Crystal, Symmetry, Case, Theory, Remark, Result
Ti2PS2, "R-3m, No. 166", -, LDA, -, density of states within about 0.2 eV of the Fermi level 0.486 states/eV per atom
HfNb2Se6, "C2/m, No. 12", "2D slab, 2-layer stack", r²SCAN+SOC, -, density of states within about 0.2 eV of the Fermi level 0.558 states/eV per atom
YMnAu4, -, "(110) thin film, approximately 8 Å thick, with Cu on the outermost Au sites", r2SCAN, doubtful, density of states within about 0.2 eV of the Fermi level 0.519 states/eV per atom; spin polarisation near the Fermi level -8.26 %
SrPtZn, "P-6m2, No. 187", "(11-20) face, slab thickness = 10.8 Å", r²SCAN+rVV10, -, density of states within about 0.2 eV of the Fermi level 0.386 states/eV per atom
Zr2AlSi2, C2/c, "(010) surface, 5.2 Å film", PBEsol, -, density of states within about 0.2 eV of the Fermi level 0.571 states/eV per atom
CuIn, P6/mmm, "(10-10) surface, 10.7 Å film", BEEF-vdW, doubtful, density of states within about 0.2 eV of the Fermi level 0.432 states/eV per atom
Zr2AlN, "R-3m, No. 166", "(11-20) face, slab thickness = 8.0 Å", PBEsol, -, density of states within about 0.2 eV of the Fermi level 0.553 states/eV per atom
Ti4Pd4Zn, "I4/mmm, No. 139", "(001) face, slab thickness = 5.7 Å", HSE06, -, density of states within about 0.2 eV of the Fermi level 0.489 states/eV per atom